When Cs3NaSn4 (Cmcm) is calculated with DFT-PBE, the crystallographic density D_x is 3.69 g/cm3, the E_hull (compound itself excluded from the hull) is 34 meV/atom and the cohesive energy is 2.27 eV/atom.